Compound & Symmetry & Case & Method & Remark & Isotope shift of the harmonic wavenumber (¹³C in place of ¹²C at the defect's C) [cm-1] & Isotope shift of the harmonic wavenumber (¹⁸O in place of ¹⁶O at an O 1.41 Å from the defect's C) [cm-1] \\
\hline
monoclinic hafnium oxide & P2$_{1}$/c & Zr$_{Hf}$-C$_{O}$ pair, charge +3, at a 3-fold site of O, C1 symmetry, local vibrational mode: the 2nd highest of 2, mainly a stretch of O-C & r2SCAN & its lab check passed, but had no case like this & -23.2 & -13.6 \\